[r²SCAN+SOC] rhombohedral YTaC2 in R-3m: average DOS within approximately ±0.2 eV of the Fermi level = 0.146 states/eV per atom
[PBEsol] cubic Cd3GeN in Pm-3m: average DOS within approximately ±0.2 eV of the Fermi level = 0.473 states/eV per atom, G_Hill = 12.48 GPa, E_Hill = 35.63 GPa, second-order elastic constant C11 = 101.2 GPa, second-order elastic constant C12 = 73.17 GPa, second-order elastic constant C44 = 11.55 GPa
[HSE06] rhombohedral ordered LiHgP0.5Sb0.5 in R3m, uniaxially strained by -1.5% along [1-100], zero transverse strain: average DOS within approximately ±0.2 eV of the Fermi level = 0.031 states/eV per atom, E(ε) − E(0) = 1.290 meV atom⁻¹, uniaxial stress (+ tensile, − compressive) = -1.278 GPa
[rMS-RPBEl] cubic Nb3CuN in Pm-3m, in the Nb3AuN lattice: average DOS within approximately ±0.2 eV of the Fermi level = 0.883 states/eV per atom
[TM] rhombohedral PdPtH6 in R-3: average DOS within approximately ±0.2 eV of the Fermi level = 0.146 states/eV per atom
[PBEsol] orthorhombic Zn2Al in Cmmm, in the Ag2Al lattice: average DOS within approximately ±0.2 eV of the Fermi level = 0.332 states/eV per atom
[r2SCAN] rhombohedral YPdAu4 in R3m: average DOS within approximately ±0.2 eV of the Fermi level = 0.473 states/eV per atom, direction-averaged Drude plasma frequency = 4.148 eV, ω_p (basal plane) = 4.407 eV, ω_p ∥ c = 3.573 eV, bulk resistivity × MFP, directional mean = 16.09 10⁻¹⁶ Ω m², basal-plane ρλ = 14.68 10⁻¹⁶ Ω m²
[PBEsol] tetragonal RuAl7 in P4/mmm: average DOS within approximately ±0.2 eV of the Fermi level = 0.403 states/eV per atom
[PBEsol] orthorhombic La2OsPd in Amm2 (remark: doubtful: it relaxed to a cell whose proportions differ from the given one's by over 8%): average DOS within approximately ±0.2 eV of the Fermi level = 0.433 states/eV per atom, G_Hill = 15.02 GPa, E_Hill = 42.51 GPa, ν (Hill average) = 0.415, longitudinal acoustic velocity (polycrystalline average) = 3.184 km s⁻¹, polycrystalline transverse sound velocity = 1.214 km s⁻¹
[r2SCAN] hexagonal NbIr3 in P6_3/mmc: average DOS within approximately ±0.2 eV of the Fermi level = 0.329 states/eV per atom
[MGGAC] tetragonal AuCu2SbS4 in I-42m, ε_[001] = -1%, uniaxial: average DOS within approximately ±0.2 eV of the Fermi level = 0.033 states/eV per atom
[MVS] cubic AuCu4Sn in F-43m: average DOS within approximately ±0.2 eV of the Fermi level = 0.342 states/eV per atom
[LDA] trigonal ZrTaSnS6 in P3m1: average DOS within approximately ±0.2 eV of the Fermi level = 0.275 states/eV per atom
[mBEEF] orthorhombic ordered Zr0.25Ti0.75 in Cmcm: average DOS within approximately ±0.2 eV of the Fermi level = 1.062 states/eV per atom
[optB88-vdW] orthorhombic TaCu in Cmcm: average DOS within approximately ±0.2 eV of the Fermi level = 0.683 states/eV per atom, average Fermi velocity = 4.098 10⁵ m/s
[TPSS] La2Ru4ZnGe3 in P-4m2: average DOS within approximately ±0.2 eV of the Fermi level = 0.469 states/eV per atom
[PBEsol] tetragonal Pd5GaSe in P4/mmm: average DOS within approximately ±0.2 eV of the Fermi level = 0.528 states/eV per atom, G_Hill = 47.45 GPa, E_Hill = 129.8 GPa, second-order elastic constant C11 = 207.5 GPa, second-order elastic constant C12 = 143.7 GPa, second-order elastic constant C13 = 141.8 GPa
[r²SCAN+rVV10] monoclinic TiMoReS6 in Cm, under 3 GPa: average DOS within approximately ±0.2 eV of the Fermi level = 0.175 states/eV per atom
[WC] tetragonal ScZrS in P4/nmm (remark: doubtful: the cell may not be fully relaxed): average DOS within approximately ±0.2 eV of the Fermi level = 0.708 states/eV per atom
[SCAN] rhombohedral BaIrCl6 in R-3m: average DOS within approximately ±0.2 eV of the Fermi level = 0.438 states/eV per atom, spin polarisation in the vicinity of the Fermi level = -90.36 %, maximum site-projected spin moment = 0.564 μB
[r²SCAN+rVV10] hexagonal Ni2Si (dinickel silicide) in P-62m: average DOS within approximately ±0.2 eV of the Fermi level = 0.370 states/eV per atom
[PBEsol] orthorhombic Ta4Cu in Fmmm: average DOS within approximately ±0.2 eV of the Fermi level = 1.010 states/eV per atom, G_Hill = 54.71 GPa, E_Hill = 150.2 GPa, ν (Hill average) = 0.373, longitudinal acoustic velocity (polycrystalline average) = 4.123 km s⁻¹, polycrystalline transverse sound velocity = 1.858 km s⁻¹
[LDA] La3AlS in Pm-3m: average DOS within approximately ±0.2 eV of the Fermi level = 0.639 states/eV per atom, G_Hill = 27.87 GPa, E_Hill = 72.40 GPa, second-order elastic constant C11 = 154.2 GPa, second-order elastic constant C12 = 13.00 GPa, second-order elastic constant C44 = 13.20 GPa
[HSE12s] orthorhombic Zr2Al3Ge in Pmm2: average DOS within approximately ±0.2 eV of the Fermi level = 0.387 states/eV per atom